First-principles data

tetragonal AgCdInSe3 in I-42d; r²SCAN+rVV10; theoretical density 5.68 g/cm3; decomposition energy (negative if stable) 3 meV atom⁻¹; cohesive energy per atom 3.11 eV atom⁻¹
rhombohedral Sm; Meep, on r²SCAN; wire-grid polarizer extinction ratio at 365 nm 25.8 dB; TM transmittance of the wire-grid polarizer at 365 nm 69 %
cubic MnV2O4; r2SCAN; theoretical density 4.83 g/cm3; decomposition energy (negative if stable) -36 meV atom⁻¹; cohesive energy per atom 5.90 eV atom⁻¹; vs measured: density = 4.76 g/cm³ (cubic spinel, pycnometry)
trigonal MnPt2Se6 in P-31m; HSE06; calculated Eg (direct) 0.45 eV; calculated SOC-corrected band gap 0.42 eV